First-principles data

r2SCAN+rVV10 gives the band of the symmetric Si-C stretch of CH3 bonded to Si (mixed with the motion of the slab's own bonds; one mode per cell) at the reacting site after the step SiMe3(NMe2) → SiMe3* + NMe2* on clean α-Al2O3(0001) surface (A_cell = 1.4 nm²) (remark: not checked against measurements; the product may have lower forms) an infrared intensity (per cell, field normal to the surface) of 5.1 km/mol.
DD-RSH-CAM gives Ru on B's site in h-BN (space group P63/mmc) (remark: less sure for a partly filled d or f shell; a charge may not be stable) a transition level above valence band (+2/+1) of 0.27 eV, a transition level below conduction band (+2/+1) of 6.46 eV, a transition level above valence band (-1/-2) of 6.08 eV, a transition level below conduction band (-1/-2) of 0.65 eV, a transition level above valence band (-2/-3) of 6.28 eV and a transition level below conduction band (-2/-3) of 0.45 eV.